Task: estimate the r²SCAN+rVV10 result for H2O2 adsorbed on bare CoSi2(111), ending in a Si-Co-Si trilayer (coverage 0.91 per nm², intact) (remark: at best metastable, as a reacted form is lower in r2SCAN+rVV10).
Answer: shortest bond from adsorbate O to surface Co 2.10 Å, largest change in O-O bond length on adsorption 0.026 Å and largest change in O-H bond length on adsorption 0.014 Å

Task: estimate the r²SCAN+rVV10 result for the reaction MoCl5 → MoCl4* + Cl* (dissociative adsorption) on pristine Co(0001) surface (0.84 nm² simulation cell) (remark: the saddle covers only a later part of the step; the saddle may be that of another motion).
Answer: zero-point correction to the activation barrier (from the start of the path) -0.01 eV and zero-point correction to the transition-state energy (relative to the separated reactants) -0.02 eV

Q: What does HSE06 on r²SCAN geometries give for an O atom (bonded to 2 In, 1 Ga and 1 Zn; 3.17 Å from the defect) at an O vacancy (charge 0; the missing O was bonded to 3 In and 1 Ga; nearest metals In at 1.5 Å, In at 1.9 Å, Ga at 2.4 Å, In at 2.8 Å and Zn at 3.2 Å) in amorphous In-Ga-Zn-O (In:Ga:Zn = 2:1:1) (remark: such values missed their lab check; a learned potential made the glass; includes a lasting rearrangement of the glass)?
A: The quadrupole coupling C_Q of ¹⁷O is 3.80 MHz.

Task: estimate the PBE0-D3(BJ)//ωB97X-D3(BJ) result for the gas-phase dissociation AlMe(CF3) → AlMe + CF3 (remark: not checked against measurements).
Answer: bond dissociation energy at 0 K 1.87 eV